First-principles data

According to BEEF-vdW, WMoSiGe₃ (space group Cm) (-1% uniaxial deformation along [100]) has an electronic density of states near the Fermi level (within about 0.2 eV) of 0.168 states/eV per atom.